Simulation summary

A (100) slab of InAlSb2 (indium aluminum antimonide) in P-4m2 (AlSb-terminated, with InSb beneath, from the bulk band edges) was studied in r2SCAN+rVV10, where its ionization potential (IP) equals 4.9 eV. A (001) slab of NiTi2O5 (nickel titanium oxide) in Cmcm (O-terminated, with TiO beneath, from the bulk band edges) was studied in HSE06, where its ionization potential (IP) equals 6.9 eV. The (010) surface of InAl4Sb5 in Imm2 (ending in AlSb over AlSb, AlSb and AlSb, from the bulk band edges) was studied in HSE06, where its ionization potential (IP) equals 5.1 eV. A (010) slab of NbVO4 (niobium vanadium oxide) in C2/m (NbVO4-terminated, with NbVO4 beneath, from the bulk band edges) was studied in r2SCAN+U, where its ionization potential (IP) equals 5.1 eV. A (110) slab of Ca2Ge7O16 in P-4b2 (terminated by 4 O, with 2 Ge beneath, from the bulk band edges) was studied in HSE06, where its ionization potential (IP) equals 9.2 eV. Within r2SCAN+rVV10, a (-111) slab of C11H11NO5Zn in P-1 (terminated by 3 H, with OH3 beneath, from the bulk band edges) is found to have an ionization potential (IP) of 6.2 eV. Within HSE06, a (001) slab of SnSrSiS4 in P21/m (Sn-terminated, with S beneath, from the bulk band edges) is found to have an ionization potential (IP) of 5.6 eV. A (110) slab of Rb2TeO3 in C2/m (O-terminated, with Te, Rb and O beneath, from the bulk band edges) was studied in r2SCAN, where its ionization potential (IP) equals 5.2 eV. Within r2SCAN, a (010) slab of SrSiO3 in P212121 (O-terminated, with O beneath, from the bulk band edges) is found to have an ionization potential (IP) of 8.0 eV. Within r2SCAN, a (11-20) slab of Zn4Se3S in R3m (Zn4Se3S-terminated, with Zn4Se3S beneath, from the bulk band edges) is found to have an ionization potential (IP) of 5.9 eV. Within HSE06, a (01-12) slab of delafossite FeCuO2 in R-3m (O-terminated, with CuFe beneath, from the bulk band edges) is found to have an ionization potential (IP) of 5.7 eV. Within HSE06, a (001) slab of Al2Cu2Te3Se in C2 (Cu-terminated, with Te beneath, from the bulk band edges) is found to have an ionization potential (IP) of 5.4 eV. A (110) slab of AgMg2InTe4 (silver magnesium indium telluride) in I-42m (Mg2Te2-terminated, with AgInTe2 beneath, from the bulk band edges) was studied in HSE06, where its ionization potential (IP) equals 6.0 eV. A (20-1) slab of Bi6ZnO16S2 in C2 (Bi-terminated, with Bi and O beneath, from the bulk band edges) was studied in r2SCAN, where its ionization potential (IP) equals 4.5 eV. Within HSE06, a (110) slab of Ba2Cu2O5 (barium copper oxide) in Pna21 (terminated by O (out of BaO), with Cu, Ba, a half-occupied layer of O, Ba (out of BaO) and BaO beneath, from the bulk band edges) is found to have an ionization potential (IP) of 4.8 eV. A (110) slab of ZnMn2F6 (zinc manganese fluoride) in P42/mnm (terminated by 3 F, with Zn2Mn4F6 beneath, from the bulk band edges) was studied in HSE06, where its ionization potential (IP) equals 7.9 eV.